| Compound | Symmetry | Method | CIELAB lightness | a* | b* | CIELAB chroma C* |
|---|---|---|---|---|---|---|
| CsKBiO3 | C2/c | r2SCAN | 40 | -4 | -3 | 5 |
| Ba₃La₃YTe₈ | R3̄m, rhombohedral | r²SCAN+rVV10 | 51 | 2 | -16 | 16 |
| ScZrTiAl | P4/nmm | r2SCAN | 82 | -3 | 6 | 7 |
| BaGe₂ | P3̄m1, trigonal | r2SCAN | 73 | 2 | -3 | 4 |
| Sc5Si3 | P63/mcm | r2SCAN | 77 | -2 | 5 | 5 |
| YMgAu₄Al₂ | R3̄m, rhombohedral | r2SCAN | 84 | 6 | 9 | 11 |
| Y₃As₂P | P3̄m1, trigonal | r2SCAN | 66 | 1 | 0.00 | 1 |
| Ti₂InC | R3̄m, rhombohedral | r2SCAN | 77 | -1 | 1 | 2 |